Simulation summary

According to r2SCAN meta-GGA, a neutral Mn vacancy in Zr5MnSb3 (space group P-62m) (Mn-rich) has a formation enthalpy of 0.2 eV.
According to r2SCAN with HSE06 band edges, O-site Cl in hexagonal lithium oxide (Li2O2) (space group P-62m, no. 189) (2e site (0, 0, 0.31)) has an ε(+1/0) − Ev of 1.02 eV, an Ec − ε(+1/0) of 3.20 eV, an ε(0/-1) − Ev of 1.54 eV and an Ec − ε(0/-1) of 2.69 eV.